{"formula": "Zr8AgAuIn2", "sg": "C2/m", "xc": "HSE06", "density of states within about 0.4 eV of the Fermi level [states/eV per atom]": 0.643}
{"formula": "Ba4MnZn3Ge4", "sg": "I-42m", "xc": "r2SCAN", "density of states within about 0.4 eV of the Fermi level [states/eV per atom]": 0.187, "spin polarisation near the Fermi level [%]": 13.50, "largest spin moment on one atom [μB]": 4.201}